{"compound": "Mg2SiO4", "space_group": "Fd-3m", "method": "PBEsol+D3(BJ)", "softest optical mode frequency at q = 0 (negative if unstable) [cm-1]": 204.2, "average high-frequency dielectric constant": 3.100, "directionally averaged long-wavelength refractive index": 1.761, "refractive index difference ne − no": 0.000, "observed": "Mg2SiO4 (forsterite): refractive index 1.67 (at 589 nm, single value for birefringent crystal); Mg2SiO4 (forsterite, Pnma): size of the birefringence 0.035 (at 589 nm, gamma minus alpha)"}
{"compound": "alpha-tantalum hemicarbide", "space_group": "P-3m1, #164", "system": "+1.2% biaxial strain in the (0001) plane", "method": "PET-MAD-S 1.6 (machine-learned potential)", "softest optical mode frequency at q = 0 (negative if unstable) [cm-1]": 106.0}
{"compound": "Hf2O6PbSn", "space_group": "Amm2, #38", "method": "PBE", "softest optical mode frequency at q = 0 (negative if unstable) [cm-1]": -100.2}
{"compound": "tungsten triselenide", "space_group": "Pm-3m, #221", "method": "PET-OMAD-S (machine-learned potential)", "softest optical mode frequency at q = 0 (negative if unstable) [cm-1]": -31.37}
{"compound": "gallium phosphide", "space_group": "R-3m, #166", "system": "-1.5% biaxial strain in the (0001) plane", "method": "PBEsol", "softest optical mode frequency at q = 0 (negative if unstable) [cm-1]": 75.11}
{"compound": "Bh CoPt", "method": "MACE-MPA-0 (machine-learned potential)", "softest optical mode frequency at q = 0 (negative if unstable) [cm-1]": 133.7}
{"compound": "Li2S", "space_group": "Fm-3m", "method": "PET-OMat-S (machine-learned potential)", "softest optical mode frequency at q = 0 (negative if unstable) [cm-1]": 322.9}
{"compound": "rock salt lead sulfide", "system": "-1.5% uniaxial strain along [001]", "method": "PBE", "softest optical mode frequency at q = 0 (negative if unstable) [cm-1]": 55.03}
{"compound": "Ge4S3SnTe2", "space_group": "I4mm, #107", "method": "SevenNet-l3i5 (machine-learned potential)", "softest optical mode frequency at q = 0 (negative if unstable) [cm-1]": -133.0}
{"compound": "AlCu2Mo", "space_group": "F-43m, #216", "method": "SevenNet-0 (machine-learned potential)", "softest optical mode frequency at q = 0 (negative if unstable) [cm-1]": 106.2}
{"compound": "Co2Pt5RuSi8", "space_group": "Cm", "method": "MACE-MPA-0 (machine-learned potential)", "softest optical mode frequency at q = 0 (negative if unstable) [cm-1]": 57.00}
{"compound": "CoCu", "space_group": "C2/m, #12", "method": "PET-OMat-S (machine-learned potential)", "softest optical mode frequency at q = 0 (negative if unstable) [cm-1]": 96.58}